Relaxed structures from a DFT study of randomly placed S atoms on Ru sites in Ru (P63/mmc); 12.0 per 100 lattice sites

They can include metastable forms, forms that only their symmetry keeps from distorting, and reference structures, such as a clean host or a free molecule. Many lattices were held, and may come from another functional. Learned potentials proposed many of the starting structures, and made any amorphous part.

A periodic cell (169 Ru and 23 S atoms), relaxed in PBEsol with the lattice free:
192
Lattice="5.3993 -9.3832 -8.441 10.8215 -0.053 8.5142 -5.3366 -9.3809 8.4785" pbc="T T T"
S 6.382 -8.717 -5.594
Ru 4.048 -8.609 -5.253
Ru 5.362 -10.986 -5.242
S 8.109 -8.26 -3.258
Ru 6.819 -10.213 -3.155
Ru 2.756 -7.805 -3.166
Ru 5.548 -7.805 -3.179
Ru 2.736 -12.484 -3.129
Ru 5.435 -12.537 -3.139
Ru 4.108 -10.145 -3.112
Ru 4.05 -5.467 -3.142
Ru 9.525 -10.295 -3.025
Ru 9.218 -8.399 -1.231
S 1.367 -3.492 -1.191
Ru 6.782 -13.328 -1.054
Ru 1.406 -8.565 -1.052
Ru 4.062 -8.555 -1.069
Ru 2.728 -6.283 -1.058
Ru 2.731 -15.637 -0.972
Ru 1.428 -13.348 -0.99
Ru 4.094 -13.288 -1.023
Ru 5.369 -11.004 -1.043
Ru 8.017 -11.037 -1.014
Ru 2.78 -10.924 -0.977
Ru 5.401 -6.225 -1.016
Ru 8.073 -6.12 -0.965
Ru 4.09 -3.932 -1.044
S 10.395 -10.961 -0.878
S 12.301 -8.418 -0.787
S 6.401 -8.399 -0.533
S 0.022 -12.884 0.899
Ru 9.395 -9.96 0.945
Ru 12.164 -10.209 1.018
Ru 2.64 -7.791 1.044
Ru 10.797 -7.789 0.965
Ru 4.004 -5.457 1.035
Ru 2.656 -3.133 1.041
Ru -0.004 -17.174 1.052
Ru 1.411 -14.914 1.142
Ru 6.74 -14.918 1.06
Ru 5.424 -12.635 1.127
Ru 2.776 -12.546 1.107
S 7.728 -12.313 1.138
Ru 1.323 -10.175 1.061
Ru 14.849 -10.205 1.125
Ru 6.731 -10.105 1.08
Ru 0.021 -7.841 1.081
Ru 8.075 -7.741 1.076
Ru 1.364 -5.481 1.08
Ru 9.48 -5.475 1.099
Ru 6.704 -5.414 1.132
Ru -0.016 -3.147 1.095
Ru 5.361 -3.079 1.054
Ru 1.357 -0.836 1.092
Ru 2.75 -17.209 1.188
Ru 4.097 -14.891 1.176
S 4.162 -10.672 1.221
Ru 13.539 -7.875 1.176
S 10.891 -13.128 1.28
Ru 5.33 -7.653 1.392
Ru 8.181 -15.755 2.893
S 10.709 -10.484 2.908
S 6.681 -3.616 2.906
S 3.632 -8.442 3.04
Ru 8.193 -11.07 3.104
Ru 3.964 -3.907 3.133
Ru 0.035 -15.57 3.239
Ru -1.283 -13.303 3.214
Ru 1.385 -13.236 3.19
Ru 5.56 -11.073 3.232
Ru 13.579 -11.012 3.239
Ru 0.037 -10.941 3.222
Ru 2.768 -10.926 3.183
Ru -1.317 -8.596 3.217
Ru 1.303 -8.635 3.187
Ru 12.182 -8.638 3.213
Ru 9.466 -8.516 3.156
Ru 0.024 -6.27 3.209
Ru 10.83 -6.29 3.183
Ru 13.524 -6.29 3.25
Ru 2.64 -6.244 3.172
Ru 9.547 -3.975 3.212
Ru -1.321 -3.908 3.212
Ru 1.372 -3.91 3.16
Ru 2.76 -1.651 3.211
Ru 5.376 -1.552 3.197
Ru 5.491 -15.68 3.278
Ru 2.792 -15.641 3.328
Ru 9.51 -13.515 3.305
Ru 6.83 -13.371 3.257
Ru 12.232 -13.383 3.271
Ru 4.07 -13.326 3.251
Ru 6.872 -8.7 3.259
Ru 8.149 -6.249 3.268
Ru 4.181 -18.017 3.368
S 5.841 -6.591 3.602
S 8.092 -17.167 4.879
Ru 4.093 -5.507 5.159
Ru 5.497 -3.287 5.222
Ru 7.301 -15.085 5.295
Ru 1.336 -14.749 5.348
Ru -2.617 -12.505 5.308
Ru 0.068 -12.488 5.307
Ru 2.673 -12.494 5.328
Ru 8.219 -12.484 5.312
S 5.906 -12.321 5.3
Ru -1.283 -10.151 5.32
Ru 1.365 -10.152 5.348
Ru 6.951 -10.198 5.321
Ru 9.518 -10.198 5.279
Ru 12.283 -10.19 5.34
Ru 10.887 -7.858 5.331
Ru -2.677 -7.82 5.324
Ru 0.018 -7.826 5.329
Ru 2.743 -7.842 5.336
Ru -1.333 -5.479 5.315
Ru 1.359 -5.483 5.297
Ru 9.546 -5.548 5.342
Ru 12.186 -5.526 5.324
Ru 2.759 -3.202 5.321
Ru 10.835 -3.165 5.325
Ru 12.258 -14.921 5.388
S 3.747 -14.644 5.396
S 9.804 -14.62 5.358
Ru 10.936 -12.523 5.414
Ru 5.478 -7.999 5.426
Ru 8.192 -7.86 5.365
Ru 8.17 -3.355 5.366
S 7.034 -1.309 5.37
Ru 6.818 -5.61 5.546
Ru 5.839 -17.449 5.572
S 3.916 -9.904 5.706
S 10.889 -10.763 7.059
S 5.025 -6.295 7.137
Ru 5.418 -15.543 7.323
Ru 9.469 -13.424 7.436
Ru 6.8 -13.323 7.406
Ru -2.608 -10.896 7.425
Ru 2.776 -10.925 7.442
Ru 1.371 -8.55 7.445
Ru -0.002 -6.273 7.431
Ru 2.644 -6.222 7.352
Ru 4.169 -3.783 7.416
Ru 8.208 -1.728 7.42
Ru 9.471 -18.042 7.468
Ru 10.828 -15.694 7.461
Ru 4.088 -13.286 7.484
Ru 1.375 -13.227 7.495
Ru 5.524 -10.958 7.469
Ru 8.171 -10.98 7.491
Ru 0.029 -10.914 7.454
Ru 6.904 -8.69 7.493
Ru -4 -8.613 7.476
Ru -1.335 -8.591 7.481
Ru 9.541 -8.61 7.457
Ru 8.232 -6.353 7.517
Ru 10.842 -6.344 7.474
Ru 6.84 -3.95 7.498
Ru 9.459 -4.003 7.482
Ru 10.814 -1.583 7.486
Ru 8.161 -15.677 7.595
Ru 4.05 -8.496 7.641
Ru 4.23 -5.616 9.406
Ru 5.509 -12.55 9.545
Ru 6.802 -14.862 9.553
Ru 9.521 -14.92 9.614
Ru 2.798 -12.505 9.58
Ru 8.148 -12.544 9.571
Ru 4.159 -10.254 9.604
Ru 1.402 -10.202 9.555
Ru 6.836 -10.221 9.604
Ru 9.546 -10.212 9.632
Ru -1.294 -10.134 9.595
Ru 8.19 -7.925 9.609
Ru -0.034 -7.787 9.586
Ru 6.875 -5.612 9.614
Ru 9.537 -5.525 9.603
Ru 8.186 -3.156 9.598
Ru 5.628 -7.87 9.651
S 2.857 -8.264 9.787
Ru 1.33 -8.648 11.608
Ru 6.832 -13.337 11.708
Ru 2.759 -10.985 11.738
Ru 5.497 -11.011 11.704
Ru 8.196 -11.005 11.696
Ru 4.15 -8.692 11.737
Ru 6.846 -8.688 11.725
Ru 5.46 -6.348 11.699
Ru 8.166 -6.317 11.718
Ru 4.212 -10.264 13.831
Ru 6.838 -10.216 13.834
Ru 5.539 -7.937 13.85

A periodic cell (169 Ru and 23 S atoms), relaxed in PBEsol with the lattice free:
192
Lattice="-8.1344 9.4237 -4.2516 -2.6993 4.7236 12.7581 10.7337 9.3388 0.0264" pbc="T T T"
Ru -5.485 10.984 -3.3
Ru -6.763 8.596 -3.154
Ru -4.138 13.33 -3.237
Ru -0.042 15.69 -3.219
Ru 2.603 15.668 -3.203
Ru 1.32 17.961 -3.198
Ru -1.395 13.303 -3.126
S -2.78 12.03 -1.81
S -1.421 15.499 -1.453
Ru -4.027 10.217 -1.311
Ru -2.693 3.168 -1.2
Ru -6.743 10.199 -1.185
Ru 5.325 12.552 -1.2
Ru -1.375 5.423 -1.106
Ru -4.075 5.477 -1.12
Ru 1.303 5.485 -1.071
Ru 3.952 10.137 -1.091
Ru -1.416 10.248 -1.114
Ru 0.072 12.439 -1.099
Ru -5.493 12.543 -1.124
Ru 2.636 12.503 -1.053
Ru 1.341 14.82 -1.059
Ru 3.949 14.875 -1.064
Ru 2.66 7.816 -1.047
Ru -5.408 7.896 -1.046
Ru -2.759 7.916 -1.004
Ru -0.087 7.873 -0.994
Ru 1.283 10.154 -1.048
Ru -0.035 17.226 -1
Ru 2.612 17.16 -1.016
Ru 1.365 19.498 -0.932
Ru -2.021 13.679 -0.419
S 5.349 11.002 0.505
S -5.219 11.155 0.684
S -6.733 8.344 0.845
Ru 0.073 1.545 1.035
Ru -1.342 3.841 0.997
Ru 1.327 3.88 1.023
Ru -2.699 6.088 1.008
Ru -0.019 6.123 1.018
Ru 2.665 6.262 1.039
Ru 5.305 6.291 1.011
Ru 6.708 13.048 0.975
S 5.45 14.985 0.966
S -1.371 7.987 1.117
Ru 1.359 8.611 1.082
Ru 3.954 8.559 1.075
Ru 6.706 8.607 1.075
Ru -4.063 9.153 1.076
Ru -0.049 10.838 1.073
Ru 2.569 10.924 1.095
Ru 1.302 13.239 1.086
Ru 3.921 13.222 1.082
Ru -6.799 13.291 1.065
Ru -4.2 13.382 1.109
Ru -0.092 15.588 1.069
Ru 2.549 15.58 1.116
Ru -2.893 15.69 1.108
Ru -1.441 17.931 1.105
Ru 1.265 17.87 1.183
Ru -7.466 10.59 1.377
S 8.136 10.507 1.56
S -2.418 10.704 1.559
S -1.167 13.41 1.615
Ru -5.435 7.487 2.637
Ru -2.799 7.772 2.937
S -1.783 5.117 3.11
Ru 1.349 5.445 3.14
Ru -0.046 7.807 3.119
Ru 7.967 12.31 3.147
Ru 6.611 14.662 3.099
Ru 1.097 19.664 3.134
Ru 0.065 3.037 3.152
Ru 3.888 5.493 3.191
Ru 2.617 7.786 3.223
Ru 5.282 7.845 3.184
Ru 1.213 10.087 3.221
Ru 3.985 10.122 3.24
Ru -2.782 12.433 3.156
Ru 2.614 12.438 3.244
Ru -8.24 12.616 3.157
Ru 3.939 14.655 3.242
Ru 1.23 14.8 3.231
Ru -4.118 14.961 3.223
Ru -0.172 17.179 3.238
Ru -2.808 17.297 3.237
Ru -0.025 12.449 3.285
Ru 5.277 12.409 3.284
S -5.397 13.094 3.333
Ru -1.485 14.907 3.258
Ru 6.634 10.052 3.358
S 2.21 17.045 3.432
Ru -1.533 10.018 3.528
S -6.637 10.376 3.517
Ru -4.33 9.655 3.697
Ru 4.044 17.981 5.005
Ru -2.766 6.21 5.135
Ru -1.416 3.962 5.229
Ru -8.16 11.018 5.238
Ru 5.336 15.559 5.185
Ru 2.652 6.256 5.341
Ru 3.988 8.578 5.345
Ru 2.628 10.867 5.296
S 9.217 11.073 5.302
Ru -1.464 13.303 5.334
Ru 6.645 13.259 5.298
Ru -9.492 13.365 5.274
Ru -6.825 13.364 5.335
Ru 2.628 15.637 5.307
Ru -1.464 18.019 5.349
Ru 1.246 18.042 5.317
Ru -0.119 20.367 5.304
S 0.108 5.802 5.395
S -4.092 8.146 5.353
Ru 1.284 8.596 5.4
Ru 5.302 10.906 5.356
Ru 0 10.996 5.41
Ru -2.863 11.089 5.423
Ru 3.925 13.199 5.374
Ru -4.09 13.345 5.351
Ru 1.285 13.308 5.38
Ru -5.494 15.671 5.381
Ru -2.807 15.709 5.37
Ru -0.092 15.657 5.355
Ru -4.136 18.05 5.374
Ru -5.471 11.102 5.464
S -1.02 8.833 5.555
Ru -2.581 7.883 7.16
Ru -5.427 7.88 7.272
Ru -1.384 5.504 7.391
Ru 2.68 7.835 7.444
Ru -6.804 10.269 7.42
Ru -8.12 12.534 7.406
Ru 5.408 12.476 7.44
Ru 6.645 14.849 7.382
Ru 4.015 14.905 7.377
Ru -0.097 17.259 7.426
Ru 2.67 17.27 7.372
Ru -1.429 19.6 7.436
Ru 1.258 19.622 7.415
Ru -0.09 21.947 7.431
Ru 1.246 5.567 7.463
Ru 3.977 10.139 7.47
Ru 6.668 10.139 7.481
Ru -1.409 10.271 7.469
Ru 1.318 10.255 7.5
Ru 8.007 12.527 7.486
Ru -5.43 12.63 7.505
Ru -2.756 12.621 7.491
Ru -0.134 12.571 7.455
S 2.57 13.051 7.492
Ru -6.782 14.934 7.516
Ru -4.17 14.931 7.495
Ru -1.425 14.905 7.464
Ru 1.271 14.999 7.471
Ru -5.414 17.216 7.526
Ru -2.771 17.278 7.482
Ru -4.125 10.258 7.568
Ru 0.098 8.014 7.794
S -3.855 8.443 9.044
Ru -2.823 6.325 9.461
Ru 3.982 13.216 9.518
Ru -6.778 13.325 9.539
Ru 5.288 15.642 9.521
Ru 1.245 18.101 9.524
Ru 4.036 18.064 9.506
Ru -1.567 8.725 9.564
Ru -8.124 11.037 9.56
Ru 2.645 10.957 9.6
Ru 5.315 10.957 9.563
Ru -5.474 11.066 9.606
Ru -2.748 11.106 9.616
Ru -0.099 11.06 9.567
Ru -1.41 13.324 9.622
Ru 1.269 13.256 9.556
Ru 6.676 13.313 9.554
Ru -4.115 13.372 9.633
Ru -2.748 15.696 9.566
Ru -0.126 15.697 9.566
S 2.326 16.027 9.558
Ru -1.405 18.033 9.562
Ru -0.118 6.224 9.669
S 1.446 8.24 9.734
S -1.74 5.555 11.388
Ru 0.021 7.957 11.622
Ru 4.001 14.809 11.589
Ru -2.712 7.859 11.703
Ru 1.281 10.214 11.684
Ru 3.992 10.182 11.716
Ru 5.331 12.546 11.667
Ru 2.655 12.556 11.678
Ru 6.593 14.888 11.687

A periodic cell (169 Ru and 23 S atoms), relaxed in PBEsol with the lattice free:
192
Lattice="1.28 -2.3186 12.7606 -12.152 -6.9461 0.0689 6.8336 -11.6784 -4.3148" pbc="T T T"
Ru 3.068 -12.65 -3.532
Ru -5.231 -17.085 -3.266
Ru 1.45 -14.76 -3.261
Ru 5.567 -12.52 -3.286
Ru 4.138 -10.22 -3.259
Ru -2.609 -17.093 -3.207
Ru -1.281 -14.852 -3.174
Ru -3.969 -14.73 -3.209
S 0.101 -12.719 -3.173
Ru 1.528 -10.719 -2.968
S 5.885 -11.118 -1.449
Ru -1.28 -13.18 -1.154
Ru 1.428 -13.175 -1.188
Ru -6.825 -13.146 -1.228
Ru -3.904 -17.897 -1.1
Ru -2.571 -15.559 -1.083
Ru 0.101 -15.488 -1.082
Ru 4.268 -13.348 -1.128
Ru -4.006 -13.186 -1.072
Ru -5.441 -10.885 -1.066
Ru 3.991 -8.571 -1.102
Ru -1.383 -8.541 -1.113
Ru 2.704 -6.293 -1.114
Ru 1.35 -3.904 -1.092
Ru -0.128 -10.853 -1.006
Ru -8.109 -10.799 -1.004
Ru -2.747 -10.847 -0.953
Ru 1.37 -8.584 -1.05
Ru -6.757 -8.529 -1.001
Ru -4.079 -8.53 -1.009
Ru -2.712 -6.168 -1.029
Ru -0.007 -6.178 -1.042
S -5.488 -15.017 -0.862
S 2.703 -10.561 -0.84
Ru 2.855 -12.396 0.795
Ru -5.375 -17.105 1.016
Ru -2.665 -17.052 1.04
Ru -3.995 -14.819 1.029
Ru -1.288 -14.723 1.042
Ru 0.024 -12.388 1.008
Ru 1.37 -10.112 1.047
Ru 0.01 -7.763 1.011
Ru 2.693 -7.766 1.038
Ru 1.413 -5.446 1.011
Ru 0.037 -3.146 1.04
Ru -6.762 -14.779 1.081
Ru 1.444 -14.659 1.061
Ru -2.593 -12.514 1.05
Ru -8.089 -12.406 1.057
Ru -9.417 -10.066 1.106
Ru -6.776 -10.031 1.113
Ru -1.289 -10.019 1.101
Ru 4.024 -10.019 1.136
S -3.631 -9.861 1.101
Ru -10.749 -7.75 1.091
Ru -8.084 -7.731 1.099
Ru -5.443 -7.708 1.107
Ru -2.657 -7.717 1.095
Ru -1.312 -5.451 1.08
Ru -6.723 -5.433 1.123
Ru -4.065 -5.375 1.096
S 5.154 -12.16 1.22
Ru -2.653 -3.2 1.171
S -5.706 -12.15 1.38
Ru 4.29 -13.341 3.023
S 1.138 -13.157 2.983
S -3.026 -6.329 2.971
Ru -4.043 -17.861 3.121
Ru -1.289 -17.846 3.139
Ru -5.382 -15.535 3.149
Ru -4.045 -13.187 3.127
Ru 6.883 -13.135 3.131
Ru -2.724 -10.83 3.149
Ru 0.145 -6.28 3.09
Ru 2.742 -6.18 3.149
Ru 1.393 -3.919 3.142
Ru 0.068 -1.607 3.088
Ru 0.012 -15.558 3.15
Ru -2.664 -15.445 3.17
Ru -6.754 -13.22 3.226
Ru -1.271 -13.182 3.202
Ru 2.663 -11.232 3.19
Ru -8.09 -10.865 3.233
Ru 5.454 -10.891 3.164
Ru -0.042 -10.742 3.249
Ru -9.409 -8.502 3.227
Ru -6.737 -8.509 3.24
Ru -4.064 -8.545 3.18
Ru 4.048 -8.532 3.179
Ru -8.095 -6.176 3.242
Ru -1.273 -3.898 3.24
Ru 2.575 -15.349 3.31
Ru -5.442 -10.789 3.275
Ru -1.383 -8.473 3.297
Ru -5.407 -6.174 3.271
Ru -4.055 -3.769 3.265
S 1.733 -9.114 3.401
S -2.731 -17.013 4.864
Ru -1.621 -5.955 4.866
Ru 2.681 -13.014 5.056
S 0.376 -2.952 5.078
Ru 4.266 -15.063 5.242
Ru 5.479 -12.469 5.211
Ru 0.121 -7.863 5.218
Ru 1.374 -5.513 5.24
Ru -3.977 -19.389 5.309
Ru -5.385 -17.09 5.326
Ru -0.005 -17.101 5.319
Ru -6.715 -14.827 5.304
Ru -4.05 -14.72 5.301
Ru -5.366 -12.39 5.285
Ru -2.733 -12.4 5.262
Ru 4.11 -10.161 5.271
Ru -9.404 -10.068 5.348
Ru -4.068 -10.108 5.322
Ru 2.698 -7.757 5.309
Ru -10.738 -7.724 5.338
Ru -1.219 -14.693 5.351
Ru -8.114 -12.404 5.378
Ru -0.076 -12.279 5.368
Ru -6.77 -10.065 5.375
Ru -1.394 -10.088 5.36
Ru -8.098 -7.73 5.351
Ru -5.391 -7.732 5.361
Ru -6.78 -5.402 5.356
Ru -2.678 -3.337 5.394
Ru 1.432 -10.265 5.454
Ru -4.194 -5.278 5.488
S -3.014 -7.372 6.007
S 1.058 -14.219 6.135
S -6.674 -13.313 7.028
S -1.875 -13.298 7.254
Ru 4.158 -13.273 7.288
S 3.071 -10.612 7.301
Ru 0.029 -6.272 7.257
Ru 1.251 -3.902 7.344
Ru -5.344 -15.607 7.441
Ru -2.703 -15.54 7.443
Ru 2.63 -15.469 7.365
Ru 6.819 -13.172 7.371
Ru 5.471 -10.932 7.421
Ru -2.773 -10.825 7.45
Ru -1.41 -8.453 7.371
Ru 1.251 -8.525 7.38
Ru 4.077 -8.504 7.438
Ru 2.63 -6.223 7.415
Ru -1.35 -17.857 7.473
Ru -4.025 -17.811 7.494
Ru -4.166 -13.192 7.466
Ru 1.692 -12.439 7.453
Ru -8.178 -10.795 7.495
Ru -5.448 -10.817 7.493
Ru -4.18 -8.598 7.543
Ru -9.473 -8.526 7.494
Ru -6.788 -8.5 7.485
Ru -5.497 -6.17 7.532
S -1.233 -3.746 7.531
Ru -0.015 -15.648 7.556
Ru -0.137 -10.751 7.564
Ru -2.631 -5.709 7.612
Ru 3.926 -10.342 9.491
Ru -0.065 -7.776 9.537
Ru 2.631 -7.745 9.533
Ru 1.299 -5.422 9.508
Ru 0.072 -3 9.521
Ru -5.365 -17.22 9.638
Ru -4.005 -14.748 9.571
Ru -1.452 -14.684 9.573
Ru -8.208 -12.351 9.634
Ru -5.482 -12.39 9.637
Ru -9.502 -10.08 9.611
Ru -6.823 -10.066 9.615
Ru -4.143 -10.11 9.642
Ru -1.564 -9.988 9.592
Ru -8.131 -7.74 9.631
Ru -5.472 -7.732 9.636
Ru -2.794 -7.696 9.574
Ru -4.281 -5.37 9.634
Ru -2.81 -12.383 9.67
S -0.411 -12.258 9.731
S -6.965 -14.484 9.837
S -1.345 -5.898 9.791
S 1.596 -9.877 9.876
S -1.207 -3.484 11.552
Ru -8.175 -10.824 11.747
Ru -9.481 -8.512 11.716
Ru -6.805 -8.517 11.745
Ru -4.104 -8.481 11.738
Ru -5.509 -6.19 11.744
Ru -0.024 -6.24 11.737
Ru -2.808 -6.146 11.696
Ru 1.343 -3.922 11.666
